crystal  space group  case  functional  result
TaNbO5  Pm  -2.25% uniaxial strain along [100]  DFT (PBE)  maximum first-shell bond length around oxygen 2.225 Å; ⟨ε⊥⟩ 0.707 %
Nb₂O₅  Pmmn  -3% biaxial strain in the (010) plane  DFT (PBEsol)  maximum first-shell bond length around oxygen 2.252 Å; lattice strain Δd/d0 of the (010) planes 2.734 %
In₂GeSiO₇  Cm  +2.4% biaxial strain in the (001) plane  DFT (PBEsol)  maximum first-shell bond length around oxygen 1.760 Å; lattice strain Δd/d0 of the (001) planes -2.523 %
Ca2RuO4  Cmce  +1.5% uniaxial strain along [010]  DFT (PBEsol)  maximum first-shell bond length around oxygen 2.247 Å; ⟨ε⊥⟩ -0.532 %